Simulation summary

*RuO4 → *RuO3 + *O over Ru(10-15) was studied in r2SCAN+rVV10//rev-vdW-DF2 (remark: the same calculation in rev-vdW-DF2 missed its lab check; it probably has a faster way to split), where its activation energy from the adsorbed reactant equals 0.10 eV and its E_TS relative to the gas-phase reactant equals -7.26 eV.
Within rev-vdW-DF2, the elementary step MoCl5* → MoCl4* + Cl* on NH-covered Mo(110) with 5.3 preadsorbed NH per nm² (1.12 nm² of surface per periodic cell) (remark: this method missed its lab check on clean surfaces' barriers; the layer rearranges into a higher form than its reference, and a lower one may exist; an adsorbed state may be short-lived; it may split as it lands; further bonds break past the saddle) is found to have an activation energy from the adsorbed reactant of 0.09 eV.
CH3C(O)2CHC(CH3)O* → CH3C(CH)O* + CH3C(O)O* on Rh(111) was studied in r2SCAN+rVV10//rev-vdW-DF2 (remark: the same calculation in rev-vdW-DF2 missed its lab check; the slab's lower magnetic state isn't used), where its activation energy from the adsorbed reactant equals 0.24 eV.
scission of surface-bound Ti(NH2)Br into surface-bound TiBr and NH2 on the N/Ti termination of TiN(100) was studied in r2SCAN+rVV10//rev-vdW-DF2 (remark: the same calculation in rev-vdW-DF2 missed its lab check), where its activation energy from the adsorbed reactant equals 2.04 eV.
Within r2SCAN+rVV10//rev-vdW-DF2, Al(CH3)3Cl* → Al(CH3)2Cl* + CH3* on W(110) (remark: the same calculation in rev-vdW-DF2 missed its lab check; a bond is so stretched that an adsorbate may be little more than its pieces; the barrier may be far too high, as the path may not begin at the reactant's lowest pose; the path may not begin at the reactant's pose) is found to have an activation energy from the adsorbed reactant of 1.74 eV.
*CH3C(O)O → *CH2C(O)O + *H over Ir(111) was studied in rev-vdW-DF2 (remark: this method missed its lab check), where its activation energy from the adsorbed reactant equals 1.30 eV.
the reaction CH3C(CH)NC(CH3)NC(CH2)CH2* → CH3C(C)NC(CH3)NC(CH2)CH2* + H* on Cu(111) was studied in r2SCAN+rVV10//rev-vdW-DF2 (remark: the same calculation in rev-vdW-DF2 missed its lab check), where its activation energy from the adsorbed reactant equals 1.67 eV.
the reaction Cu(cyclo[CCH2CH2CHCHCH2CH2CH])(hfac)* → Cu(hfac)* + cyclo[CCH2CH2CHCHCH2CH2CH]* on Al-terminated θ-CuAl2(001) (hfac: hexafluoroacetylacetonate) was studied in RPBE//rev-vdW-DF2 (remark: the surface itself rearranges; the saddle has no imaginary mode on a rigid slab), where its activation energy from the adsorbed reactant equals 1.11 eV.
Within rev-vdW-DF2, the reaction Ti(N(CH3)2)* → Ti(CH3NCH2)* + H* on Si-terminated C54-TiSi2(111) (remark: this method missed its lab check; the barrier may be too low, as DFT didn't follow the whole path) is found to have an activation energy from the adsorbed reactant of 1.06 eV.
the reaction Ta((CH3)3CNH)(NH3)* → Ta((CH3)3CN)(NH3)* + H* on N-terminated ε-TaN(10-11) was studied in rev-vdW-DF2 (remark: this method missed its lab check; the barrier may be too low, as DFT didn't follow the whole path), where its activation energy from the adsorbed reactant equals 0.75 eV.
Within rev-vdW-DF2, the reaction Mo((CH3)3CN)2(CH3NCH2)(N(CH3)2)* → Mo((CH3)3CN)2(N(CH3)2)* + CH3NCH2* on Si-terminated tetragonal MoSi2(112) (remark: this method missed its lab check) is found to have an activation energy from the adsorbed reactant of 0.38 eV.
Within RPBE//rev-vdW-DF2, NbCl2(ads) → NbCl(ads) + Cl(ads) on Si-terminated NbSi2(10-12) (remark: the surface itself rearranges; the saddle has no imaginary mode on a rigid slab; the top lies below the separated reactants or products) is found to have an activation energy from the adsorbed reactant of -0.32 eV.